Computed values

r2SCAN+SOC run on V6Mo (No. 12), (100) surface, 13.3-Å-thick slab finished: work function = 4.0 eV
r2SCAN+rVV10 run on Sc3Pd2Ni (P-3m1), (10-10) surface, 11.8 Å film finished: work function = 3.4 eV
r2SCAN run on SrMgAgZn (No. 160), (11-20) surface, 7.0-Å-thick slab finished: work function = 3.3 eV
r2SCAN+SOC run on Hf5CN4 (No. 12), (100) surface, 4.6-Å-thick slab finished: work function = 4.3 eV
HSE06 run on PtNi2Cu3 (No. 187), (11-20) surface, 3.9-Å-thick slab finished: work function = 4.4 eV
r2SCAN+D3(BJ) run on MgYAu2Zn2 (No. 164), (11-20) surface, 6.7-Å-thick slab finished: work function = 4.2 eV
HSE06 run on BaCaGe (No. 62), (100) surface, 8.5-Å-thick slab finished: work function = 3.6 eV
HSE06 run on MgPdGa (Pnma), (100) surface, 8.7 Å film finished: work function = 3.6 eV